DFT results

LAK on r2SCAN geometries run on a-InGaZnO4 (cooling rate 3 K/ps), In atom (neighbours O at 2.04, 2.07, 2.09, 2.11 and 2.34 Å; nearest metal Zn at 3.04 Å; 3.65 Å from the defect) at an O vacancy holding one H (charge 0; as H on metal; the missing O was bonded to 1 In and 2 Ga; nearest metals Ga at 1.8 Å, Ga at 2.2 Å, In at 2.4 Å, In at 3.2 Å and In at 3.7 Å) (remark: a learned potential made the glass; it may ionize in a larger cell; this form is never the stable one in HSE06) finished: net s spin on the atom (in its PAW sphere) = 0.006 electrons, net p spin on the atom (in its PAW sphere) = 0.001 electrons, net d spin on the atom (in its PAW sphere) = 0.000 electrons